Computed values

rev-vdW-DF2 gives an ordered monolayer of the alcohol C4H10O (R-OH → RO* + H*, R = butyl, H* on a surface anion) on bare monoclinic HfO2(001) (remark: this kind of calculation missed its lab check) a surface density that minimises the energy per molecule, of the two values 2.53 and 3.79 of 2.53 molecules/nm². HSE06-D3(BJ)//r²SCAN+rVV10 predicts that the reaction H2O(g) → OH* + H* (dissociative adsorption) at the two atoms of one dimer (bare As and bare As) on clean GaAs(001)-(2×4)β2 (top-layer dimer, 2.55 nm² cell) (remark: r2SCAN+rVV10 missed its lab check on barriers) has an Ea (relative to the adsorbed state) of 3.10 eV, an apparent activation energy (TS relative to the separated reactants) of 2.27 eV and an energy barrier of the reverse step of 1.07 eV. r2SCAN gives an O atom (bonded to 2 In and 1 Ga; 3.89 Å from the defect) at an O vacancy (charge +2; the missing O was bonded to 3 In and 1 Zn; nearest metals In at 1.8 Å, Zn at 2.2 Å, In at 2.4 Å, In at 2.6 Å and Zn at 3.3 Å) in amorphous InGaZnO4 (cooled at 270 K/ps) (remark: such values missed their lab check; a learned potential made the glass; includes a lasting rearrangement of the glass) a ¹⁷O C_Q of 5.99 MHz and a quadrupolar asymmetry parameter ηQ of 0.48. rev-vdW-DF2//r²SCAN+rVV10 gives the reaction MoO2Cl2 → MoO2Cl2* (between the inhibitors) at a full inhibitor layer of bis(dimethylamino)dimethylsilane (bound by SiMe2(NMe2)2 → SiC6H17N2* + ½ H2; 1.9 per nm²) on clean Ru(0001) surface (1.57 nm² periodic slab model) (remark: not checked against measurements; the adsorbed precursor is ionized, so this holds only at about one per cell; the inhibitors move aside, over an unknown barrier; the top may be a constrained point on the way into the layer) an activation energy Ea referenced to the adsorbed state of 0.18 eV. harmonic transition-state theory on optB88-vdW//rev-vdW-DF2 predicts that the reaction Rh(cod)* + O* → Rh(cyclo[CH2CH2CHCHCH2CHCHCH])* + OH* on Rh(211) (cod: 1,5-cyclooctadiene) (remark: the same calculation in rev-vdW-DF2 missed its lab check on barriers) has a lg(kf/s⁻¹) at 200 °C, site-normalised, unit coverages of 2.1, a lg(kf/s⁻¹) at 300 °C, site-normalised, unit coverages of 4.0, a lg(kf/s⁻¹) at 400 °C, site-normalised, unit coverages of 5.3 and a log10 of the reverse rate constant in s⁻¹ at 300 °C, per site at unit coverages of 2.1. PBEsol + Boltzmann transport gives Ni-terminated NiAl(111) surface, CsCl structure type, atomically flat and clean (smallest surface unit cell) (remark: the same calculation in r2SCAN missed its lab check on pure metals) a diffusivity of surface scattering, 1 - p (0 if perfectly specular) of 0.774, a (ρ − ρ_bulk)·d per surface of a thick film of 12.12 μΩ cm nm, a non-specularity 1 − p of electron scattering, unrelaxed geometry (0 if specular) of 0.776 and a (ρ − ρ_bulk)·d per surface of a thick film in the fully diffuse limit of 15.65 μΩ cm nm. rev-vdW-DF2 gives Ag6 adsorbed on single-layer 1T-HfS2 (without surface reaction) (remark: the same calculation in r2SCAN+rVV10 missed its lab check) an energy of the heaped or upright form less the flat-lying form of -0.31 eV. CCSD(T)//ωB97X-D3(BJ) predicts that the gas-phase dissociative electron attachment e⁻ + Pd(allyl)H → PdH + allyl⁻ (remark: not checked against measurements) has a thermochemical threshold at 0 K of 1.84 eV. RPBE predicts that Cd at the Σ7 (321)[-111] symmetric tilt grain boundary in fcc Al (one solute atom per 1.19 nm²) (remark: the same calculation in r2SCAN missed its lab check) has a segregation energy at the preferred site with respect to the substitutional position in bulk Al (negative = exothermic) of -0.41 eV. RPBE on r²SCAN geometries predicts that V_Ta migration in Ta2N (P-31m, No. 162) (self-diffusion, chemical potentials bounded by the elemental phases or spontaneous vacancy formation, competing compounds not considered) (remark: the same calculation in r2SCAN missed its lab check; diffusion in real samples may be far faster) has an Ea for diffusion, equilibrium cv, Ta-rich of 5.72 eV and an Ea for diffusion, equilibrium cv, N-rich of 4.54 eV. r²SCAN + Boltzmann transport with a constant mean free path predicts that Sn3Au3K (Pmmn, No. 59) (r2SCAN-optimized geometry with lattice parameters a < b < c) (remark: this method missed its lab check; the bands' parts of the mean Hall coefficient nearly cancel, so unequal scattering could change even its sign) has an ordinary RH (B ∥ a, B → 0, 295 K) of 0.752 ×10⁻¹⁰ m³/C, an ordinary RH at 295 K (H ∥ b, low-field limit, negative if electron-like) of -2.40 ×10⁻¹⁰ m³/C, a 295 K low-field ordinary Hall coefficient (B along c, electrons negative, holes positive) of -0.990 ×10⁻¹⁰ m³/C and a direction-averaged ordinary low-field Hall coefficient RH at 295 K (negative for electrons) of -0.878 ×10⁻¹⁰ m³/C. PBEsol + Boltzmann transport with electron-phonon scattering gives half-Heusler BiCuMg (remark: the same calculation in r2SCAN missed its lab check) a phonon contribution to the electrical resistivity at 295 K of 14.4 micro-ohm cm and an electron mean free path at 295 K, ρλ/ρph of 19.0 nm. PBE0-D3(BJ)//ωB97X-D3(BJ) predicts that the gas-phase ion-pair formation e⁻ + ZnCl2(SMe2) → ZnCl2⁻ + Me2S⁺ + e⁻ (remark: not checked against measurements) has a thermochemical threshold at 0 K of 8.11 eV. harmonic transition-state theory on rev-vdW-DF2 gives the reaction Ta(Cp)* → Ta(cyclo[CCHCHCHCH])* + H* on Al-terminated Al3Ta(110) (remark: this method missed its lab check on barriers) a log10 of the forward rate constant in s⁻¹ at 200 °C of -4.2, a log10 of the forward rate constant in s⁻¹ at 300 °C of -1.2, a log10 of the forward rate constant in s⁻¹ at 400 °C of 0.8 and a log10 of the reverse rate constant in s⁻¹ at 300 °C, per site at unit coverages of 5.2. rev-vdW-DF2//r²SCAN+rVV10 gives the etch step (*N)3Si(NH2) + HF(g) + H2O(g) → (*N)2SiF(NH2) + *NH + H2O(g) (HF breaking the Si-N back bond, with H2O as the proton's relay) on a-Si3N4 with 4.3 NH2/nm² and 4.3 NH/nm² (Si site with initial Si-N bond lengths of 1.73, 1.73, 1.79 and 1.79 Å, cleavage of the 1.79 Å bond, 1.16 nm² surface cell) (remark: not checked against measurements; one patch of a glass that a learned potential made; one site of one small amorphous model; the surface is metastable, as it has a lower form) a simultaneous adsorption energy of both reactant molecules (below zero when bound) of -1.68 eV and an energy of reaction for the most favourable site examined, with reactants and products at infinite separation of -1.90 eV. r2SCAN gives HfO2 in the tetragonal P42/nmc structure with La replacing 12.5% of the cations and F replacing 6.25% of the anions (fully relaxed, single Hf28La4O60F4 SQS) (remark: the same calculation in r2SCAN+rVV10 missed its lab check; the tetragonal cell is distorted, and is tetragonal only on average) an energy relative to the polar o-phase (Pca2_1) of 17.2 meV per formula unit.